Simulation summary

According to r²SCAN+rVV10, the band of the antisymmetric Si-O stretch of O bonded to two Si (one mode per cell) at the reacting site after the step O-H* + SiMe2(NMe2)2 → O-SiMe2(NMe2)* + HNMe2 on hydroxylated α-cristobalite SiO2(101) (single silanols, 4.9 OH/nm²) (simulation cell of 1.6 nm²) (remark: such values missed their lab check in r2SCAN+rVV10; the product may have lower forms) has a harmonic wavenumber of 1107 cm-1 and a harmonic wavenumber with D in place of H of 1109 cm-1.
According to RPBE, a single Pd adatom on bare TiN(100) (unreacted with the surface) (remark: the same calculation in r2SCAN+rVV10 missed its lab check) has a binding energy against the free atom (positive if bound) of 1.85 eV.
According to r²SCAN+rVV10//rev-vdW-DF2, the Langmuir–Hinshelwood reaction IrCl3* + SiI3* → IrCl2* + SiClI3* on the Si termination of IrSi(011) (axis convention b < a < c) (remark: this method puts whole depositions too far uphill; a bond is so stretched that an adsorbate may be little more than its pieces) has a reaction energy (each species adsorbed separately) of 1.02 eV.
According to RPBE//rev-vdW-DF2, the reaction Rh(C2H4)2(acac)(g) + 3 (CH3)2NNH2(g) → Rh(s) + 3 CH3NCH2(g) + 2 C2H4(g) + 3 HCN(g) + 2 CO(g) + 13/2 H2(g) (acac: acetylacetonate) (remark: this method missed its lab check, putting depositions too far uphill) has an electronic reaction energy of 6.84 eV, a reaction free energy with each gas at 1 bar (200 °C) of -3.87 eV, a reaction free energy with each gas at 1 bar (300 °C) of -5.69 eV and a reaction free energy with each gas at 1 bar (400 °C) of -7.51 eV.